First-principles data

When La5Mg2Ru3 [I213] is calculated with DFT (r2SCAN) (remark: metallic, and in good metals electrons carry most of the heat), the speed of sound (transverse waves) is 1.37 km s⁻¹, the mean sound velocity v_m is 1.55 km s⁻¹, the characteristic Debye temperature Θ is 157 K and the minimum lattice thermal conductivity is 0.39 W/mK.

When monoclinic NpSc2Rb3S6 [No. 12] is calculated with hybrid DFT (HSE06), the computed minimum direct energy gap is 1.79 eV.

We ran DFT (r2SCAN) on tetragonal Cu2TlNaF8 [No. 97] and found that its computed minimum direct energy gap is 2.08 eV and its computed band-gap energy (incl. SOC) is 2.09 eV.

We ran DFT (r2SCAN) on tetragonal ordered Zr0.5Ti0.5Cu2 [No. 123] and found that its ħω_p is 2.75 eV, its root mean square (RMS) electron velocity on the Fermi surface is 3.37 ×10⁵ m/s, its resistivity–mean free path product (ρλ) is 23.7 ×10⁻¹⁶ Ω m², its minimum plasma frequency is 1.79 eV, its ħω_p (max) is 3.11 eV and its resistivity–mean free path product along the best axis is 18.3 ×10⁻¹⁶ Ω m².

When monoclinic Sc2ErRb3Se6 [No. 12] is calculated with r2SCAN+rVV10, the energy separation between the two highest valence bands is 0.00 eV.

We ran DFT (r2SCAN) on monoclinic NaK2BO3 [No. 5] and found that its formation enthalpy is -2.11 eV atom⁻¹.

When orthorhombic InCoCsF6 [No. 74] is calculated with r2SCAN+U, the energy offset ΔE to the next same-spin valence band is 0.13 eV.

We ran r2SCAN+U shifted to the HSE06 gap on rhombohedral InFeF6 [No. 148] and found that its refractive index n (λ → ∞) is 1.52, its optical permittivity ε_opt is 2.30, its index of refraction n for 589 nm light is 1.53, its optical birefringence (λ → ∞) is 0.007, its optical anisotropy Δn (589 nm) is 0.008 and its Abbe number V_d is 47.